[r²SCAN+rVV10 with HSE06 band edges] Rh (111) on top of LaScO3 (100): n-type Schottky barrier = 2.81 eV
[r²SCAN with HSE06 band edges] GaAs (110)–VIr3 interface (remark: this method failed its lab check): n-type Schottky barrier = 0.37 eV, p-type Schottky barrier = 0.85 eV
[r²SCAN with HSE06 band edges] InP (001)–Ru interface (remark: this method failed a lab check: a barrier's change between two contacts on one III–V crystal; this method failed a lab check: a barrier's change between two nitrides or other such compounds on Si or Ge): n-type Schottky barrier = 0.45 eV, p-type Schottky barrier = 0.89 eV; vs observed: Ru on InP: Schottky barrier for holes = 0.85 eV ((100) face, p-type, in hydrogen atmosphere)
[r²SCAN with HSE06 band edges] Zr5Ge3 on AlGaN2(0001) (remark: this method failed its lab check): n-type Schottky barrier = 1.59 eV, p-type Schottky barrier = 2.60 eV
[r²SCAN with HSE06 band edges] Yb3Ge5 on 4H-SiC(0001) (remark: this method failed its lab check): n-type Schottky barrier = 1.26 eV, p-type Schottky barrier = 1.88 eV
[r²SCAN with HSE06 band edges] O-terminated diamond (001)–YRh interface (remark: this method failed its lab check): n-type Schottky barrier = 4.79 eV, p-type Schottky barrier = 0.51 eV
[r²SCAN with hybrid band edges] a-Al0.5Si0.5O1.07N0.46 deposited on Ga2AsP (remark: a learned potential made the glass; this method failed its lab check): conduction band offset (insulator minus the semiconductor) = 2.477 eV, valence band offset (barrier for holes from the semiconductor into the insulator) = 2.123 eV
[r²SCAN+rVV10 with HSE06 band edges] tetragonal GeO2 (101) covered by orthorhombic Cu3Sn (001) (remark: this method failed a lab check: a barrier's change between two metals on one substrate): n-type Schottky barrier = 0.91 eV, p-type Schottky barrier = 2.84 eV
[r²SCAN with HSE06 band edges] CdTe (001)–ScB12 interface (remark: this method failed its lab check): n-type Schottky barrier = 0.09 eV, p-type Schottky barrier = 1.16 eV
[r²SCAN with hybrid band edges] a-Nb0.8Ba0.2O1.6N0.4 deposited on 4H-SiC (remark: a learned potential made the glass; this method failed a lab check: barrier for electrons): conduction band offset (insulator minus the semiconductor) = -0.506 eV
[r²SCAN+rVV10 with HSE06 band edges] CuZn(110) on YAlO3(100) (orthorhombic perovskite structure): n-type Schottky barrier = 3.19 eV
[r²SCAN+rVV10 with HSE06 band edges] HfO2 (011) [Pbca] covered by tetragonal TaO2 (100) (remark: this method failed a lab check: a barrier's change between two metals on one substrate): n-type Schottky barrier = 1.57 eV, p-type Schottky barrier = 4.44 eV
[r²SCAN+rVV10 with HSE06 band edges] hexagonal WSe2 (0001) covered by rhombohedral Bi (0001) (remark: this method failed a lab check: a barrier's change between two metals on one substrate): n-type Schottky barrier = 0.28 eV, p-type Schottky barrier = 1.14 eV
[r²SCAN+rVV10 with HSE06 band edges] ReO3-type UO3 (110) covered by tetragonal NbAs (001) (remark: this method failed a lab check: a barrier's change between two metals on one substrate): n-type Schottky barrier = 0.39 eV, p-type Schottky barrier = 1.95 eV
[r²SCAN with HSE06 band edges] V2AlC on GaN(0001) (remark: this method failed its lab check): n-type Schottky barrier = -0.25 eV, p-type Schottky barrier = 3.41 eV
[r²SCAN with HSE06 band edges] InAlAs2 (001)–Ni2In3 interface (remark: this method failed its lab check): n-type Schottky barrier = 0.59 eV, p-type Schottky barrier = 0.77 eV
[r²SCAN with HSE06 band edges] 6H-SiC (0001)–Ni3B interface (remark: this method failed its lab check): n-type Schottky barrier = 1.11 eV, p-type Schottky barrier = 1.80 eV
[HSE] Be_In at the TiN(001)/InP(001) interface, 1.43×10¹⁴/cm² (remark: the Fermi level reaches a band edge; an idealized interface; the same calculation in r2SCAN failed its lab check on Si and Ge): n-type Schottky barrier height = 1.23 eV, barrier height for hole injection from the contact = 0.12 eV
[r²SCAN] chlorine interstitial at the NiSi2(110)/Si(110) interface, 1.59×10¹⁴/cm² (remark: another sort of site lies lower; an idealized interface; this method failed its lab check): n-type Schottky barrier height = 0.43 eV, barrier height for hole injection from the contact = 0.35 eV
[r²SCAN with HSE06 band edges] 6H-SiC (0001)–Hf3Rh5 interface (remark: this method failed its lab check): n-type Schottky barrier = 1.04 eV, p-type Schottky barrier = 1.87 eV
[r²SCAN with HSE06 band edges] AlN (0001)–Fe3Ga interface (remark: this method failed its lab check): n-type Schottky barrier = 2.48 eV, p-type Schottky barrier = 3.13 eV
[r²SCAN+rVV10 with HSE06 band edges] Cmcm TiSi2(001) on R3m MoS2(0001) (remark: this method failed a lab check: a barrier's change between two metals on one substrate): n-type Schottky barrier = 0.39 eV, p-type Schottky barrier = 1.02 eV
[r²SCAN+rVV10 with HSE06 band edges] Cu3Au (111) on top of TeO2 (100): n-type Schottky barrier = 1.77 eV
[r²SCAN with hybrid band edges] a-Sc0.7La0.3O1.5 deposited on WS2 monolayer (remark: a learned potential made the glass; this method failed its lab check): conduction band offset (insulator minus the semiconductor) = 3.158 eV, valence band offset (barrier for holes from the semiconductor into the insulator) = 0.491 eV